Crystal, Symmetry, Case, Functional, Remark, E_vac − EF [eV]
LaAuZn2Ge, I4mm, "(1 0 0) facet, t_film = 6.3 Å", r²SCAN, doubtful: the cell's symmetry or starting geometry may have kept it from a lower structure, 3.86